First-principles data

Within LAK on r2SCAN geometries, an O atom (bonded to 2 Ga and 1 Zn; 2.18 Å from the defect) at interstitial H (charge -1; as a hydroxyl; nearest metals Ga at 2.4 Å, Zn at 2.5 Å, Zn at 2.7 Å, Ga at 3.2 Å and Ga at 3.2 Å) in amorphous gallium-zinc oxide (2:1 Ga:Zn) (remark: such values missed their lab check; a learned potential made the glass; metals trap two of the electrons) is found to have a quadrupole coupling C_Q of ¹⁷O of 3.84 MHz.